Computed values

With RPBE, we obtain for Se diffusion along the Σ5 (210)[001] symmetric tilt grain boundary in fcc Ag (remark: the same calculation in r2SCAN missed its lab check; may depend on the cell's width) an activation energy for migration of the Se–vacancy pair on Ag sites along [001] of 0.41 eV, an activation energy for migration of the Se–vacancy pair on Ag sites along [1-20] of 0.51 eV, an E_m of the Se interstitial/interstitialcy along [001] of 0.39 eV and an E_m of the Se interstitial/interstitialcy along [1-20] of 0.37 eV.